crystal; symmetry; system; method; remark; phonon mean free path (below which 50% of the heat is carried) [nm]
ZnInGaO4; R3m; Nb on In's site, ordered model, charge +2, no free-carrier scattering, 1e20 defects/cm³, 300 K, relaxation-time approximation; r²SCAN + T-matrix and Boltzmann transport; "this method missed its lab check on dopants that give free carriers; the defect's scattering is probably a little low; the change in the bonds probably reaches beyond the atoms calculated; the real, disordered material conducts heat much less well"; 190